{"compound": "trigonal MoSTe", "space_group": "No. 164", "system": "ultrathin sheet, number of layers: 1", "method": "DFT (LDA)", "ΔEf [eV atom⁻¹]": -0.60}
{"compound": "cubic ordered Ba0.75Sr0.25", "space_group": "No. 225", "method": "rSCAN", "remark": "doubtful: it includes the strain energy of another functional's geometry", "ΔEf [eV atom⁻¹]": 0.03}
{"compound": "ordered ZrTe1.5Se0.5", "system": "ultrathin sheet", "method": "DFT-PBEsol", "ΔEf [eV atom⁻¹]": -0.96}
{"compound": "GaAl2AsSb2", "space_group": "P3m1", "method": "DFT (LDA)", "remark": "doubtful: it includes the strain energy of another functional's geometry", "ΔEf [eV atom⁻¹]": -0.20}
{"compound": "monoclinic NbWSi4", "space_group": "No. 12", "method": "PET-OMAD-S (machine-learned potential)", "ΔEf [eV atom⁻¹]": -0.51}
{"compound": "orthorhombic YScInN3", "space_group": "No. 44", "method": "DFT-PBEsol", "ΔEf [eV atom⁻¹]": -1.23}
{"compound": "pseudobrookite-type magnesium dititanate", "experiment": "formation enthalpy -2509.3 kJ/mol (298 K, solution calorimetry)", "method": "DFT-PBEsol", "ΔEf [eV atom⁻¹]": -3.10}
{"compound": "WMoS4", "space_group": "Pm", "method": "revTPSS", "remark": "doubtful: it includes the strain energy of another functional's geometry", "ΔEf [eV atom⁻¹]": -0.86}
{"compound": "brucite MgH2O2", "space_group": "P-3m1", "experiment": "formation enthalpy -924.2 kJ/mol (298 K, crystalline)", "method": "rev-vdW-DF2", "ΔEf [eV atom⁻¹]": -1.86}
{"compound": "spinel hafnium(IV) nitride", "method": "DFT-PBE", "ΔEf [eV atom⁻¹]": -1.57}
{"compound": "orthorhombic Ba4Mg2In2Si3Ge", "space_group": "No. 42", "method": "DFT-PBEsol", "ΔEf [eV atom⁻¹]": -0.39}
{"compound": "orthorhombic Si2CGe", "space_group": "No. 31", "method": "DFT-PBEsol", "ΔEf [eV atom⁻¹]": 0.16}
{"compound": "monoclinic Te5Se", "space_group": "No. 5", "method": "r2SCAN+D3(BJ)", "ΔEf [eV atom⁻¹]": 0.00}
{"compound": "rhombohedral rhodium(III) oxide", "space_group": "No. 167", "experiment": "Rh2O3 (phase not stated): formation enthalpy -382.39 kJ/mol (298 K)", "method": "DFT-PBE", "ΔEf [eV atom⁻¹]": -0.67}
{"compound": "cubic LiAg2Cd", "space_group": "No. 225", "method": "revPBE+D3(BJ)", "remark": "doubtful: it includes the strain energy of another functional's geometry", "ΔEf [eV atom⁻¹]": -0.16}
{"compound": "monoclinic Sn6Ge8Si5C", "space_group": "No. 6", "method": "DFT (LDA)", "ΔEf [eV atom⁻¹]": 0.22}